formula, system, functional, new Al-Si bond length in the product [Å]
4H-SiC(11-20):H surface, "reaction Al(CH3)3(g) + H* → Al(CH3)2* + CH4(g) (exchange with a surface group; the two bonds swap partners) at a surface Si atom, calculated in a cell of 1.07 square nanometers", r²SCAN+rVV10, 2.48